Simulation summary

According to PBEsol, LuYAl2O6 [Pmma, #51] (Pmma-type order, 67% pairs of dissimilar atoms) has a formation energy of -3.4 eV per atom.
According to MACE-MPA-0 (machine-learned potential), AuAg2In [P-6m2] has a formation energy of 0.0 eV per atom.
At the MACE-MPA-0 (machine-learned potential) level, Ca8ZnSnO10 [R-3m, #166] shows a formation energy of -2.7 eV per atom.
According to MACE-MPA-0 (machine-learned potential), TmSc [P-6m2, #187] has a formation energy of 0.0 eV per atom.
According to PBE+D3(BJ), InAl5P6 [Cm, #8] (remark: doubtful: it includes the strain energy of another functional's geometry) has a formation energy of -0.5 eV per atom.
According to r²SCAN+rVV10, Hf3ZrS8 [P-3m1] has a formation energy of -1.9 eV per atom.
According to MACE-MPA-0 (machine-learned potential), AsSbSTe2 [Pm, #6] has a formation energy of -0.1 eV per atom.
At the PBE level, BaSnZr2O6 [P4/mmm] (remark: doubtful: it includes the strain energy of another functional's geometry) shows a formation energy of -2.8 eV per atom.
According to PET-MAD-S 1.6 (machine-learned potential), TaNbSi2 [R-3m, #166] has a formation energy of -0.2 eV per atom.
According to MACE-MPA-0 (machine-learned potential), LuVCd [Fmm2, #42] (remark: doubtful: it relaxed to a cell whose proportions differ from the given one's by over 8%) has a formation energy of 0.2 eV per atom.
According to r2SCAN, Zr2Rh4AlBi [R-3m] has a formation energy of -0.8 eV per atom.
At the LDA level, WMo3O12 [Pm, #6] shows a formation energy of -2.3 eV per atom.
According to LDA, MgGeSb2 [R3m, #160] has a formation energy of 0.0 eV per atom.
At the r2SCAN level, ZrNb7N8 [Cmmm, #65] shows a formation energy of -1.3 eV per atom.
According to PBE+D3(BJ), TiSSe [P-3m1, #164] has a formation energy of -1.1 eV per atom.
According to PBEsol, Pb3SSeTe [I4mm, #107] has a formation energy of -0.4 eV per atom.
In the lab, GaAs (F-43m) shows a formation enthalpy of -17 kcal/mol (298 K). At the PBEsol level, GaAs [P4/mmm] shows a formation energy of 0.2 eV per atom.
According to PBE, Nb2Ni3Ge [P6_3/mmc, #194] has a formation energy of -0.3 eV per atom.
According to PBEsol, Cu2CoSn [Fm-3m] has a formation energy of 0.2 eV per atom.
At the PET-OMAD-S (machine-learned potential) level, Ta2Si4C5 [R-3m] (remark: doubtful: it includes the strain energy of another functional's geometry) shows a formation energy of -0.1 eV per atom.
According to PBE, HoMn9Cd2 [P6_3/mmc, #194] has a formation energy of 0.2 eV per atom.
At the MACE-MPA-0 (machine-learned potential) level, Ba2BiSbO6 [R-3, #148] shows a formation energy of -2.2 eV per atom.
At the MACE-MPA-0 (machine-learned potential) level, PbSnCl4 [R-3m, #166] shows a formation energy of -1.2 eV per atom.
At the MACE-MPA-0 (machine-learned potential) level, Ba2BeO3 [Cmce, #64] shows a formation energy of -2.7 eV per atom.
At the LDA level, Mg6S3SeTe2 [P3m1, #156] shows a formation energy of -1.2 eV per atom.
According to PBEsol, InAlSb2 [P3m1, #156] has a formation energy of -0.1 eV per atom.
At the PET-OMat-S (machine-learned potential) level, PbHgTe2 [R-3m, #166] shows a formation energy of -0.2 eV per atom.
According to LDA, MnCoSb6 [C2/m, #12] (remark: doubtful: it includes the strain energy of another functional's geometry) has a formation energy of 0.0 eV per atom.
At the optB88-vdW level, ZrPtS4 [P2/m, #10] (remark: doubtful: it includes the strain energy of another functional's geometry) shows a formation energy of -1.1 eV per atom.
According to LDA, GeInSb3Te7 [P3m1, #156] (remark: doubtful: it includes the strain energy of another functional's geometry) has a formation energy of -0.1 eV per atom.
According to PBEsol, RhNiAl2 [P4/mmm, #123] has a formation energy of -0.9 eV per atom.
At the SevenNet-0 (machine-learned potential) level, Co3NiSiGe [Pm, #6] shows a formation energy of -0.4 eV per atom.